Ag2In2Te3S (C2, No. 5)
functional: r2SCAN+rVV10 with independent particles and HSE06's gap, where absorption reaches 1 per μm
photon energy at which the absorption coefficient reaches 1 μm⁻¹: 1.18 eV

La2Rh3Al9 (Cmcm, No. 63)
functional: r2SCAN
current spin polarisation (positive for majority spin): 0.00 %
lowest Drude plasma frequency in any crystal direction: 2.10 eV
largest principal plasma frequency: 3.28 eV
ρ0λ: 24.2 10⁻¹⁶ Ω m²
(ρλ)_min (best transport axis): 18.4 10⁻¹⁶ Ω m²
resistivity × electron MFP, worst axis: 40.9 10⁻¹⁶ Ω m²

Nb3TeBr4Cl3 (P3m1, No. 156)
functional: r2SCAN+rVV10
cell volume per atom: 26.2 Å3/atom

SrPbNdCoTi2O9 (Ima2)
functional: r2SCAN+rVV10
cell volume per atom: 11.5 Å3/atom

SrPbCu4O4 (P-1, No. 2)
functional: r2SCAN+U
cell volume per atom: 15.1 Å3/atom

Nb4CN2 (I4/mmm, No. 139), spin-orbit: if heavy
functional: anisotropic Eliashberg theory in r2SCAN
anisotropic Migdal–Eliashberg critical temperature Tc (r²SCAN, SOC-corrected where applicable): 13.0 K

Gd2CoIrB4 (Pmn2_1, No. 31)
functional: r2SCAN+rVV10
G-modulus: 114 GPa
tensile modulus: 280 GPa

Cd3ZnS4 (P63mc)
functional: ensemble Monte Carlo (on r2SCAN's valleys corrected by HSE06)
average electron velocity over the first 50 nm at 100 kV/cm: 2.43 10⁷ cm/s
electron drift velocity under an applied field of 100 kV/cm: 1.55 10⁷ cm/s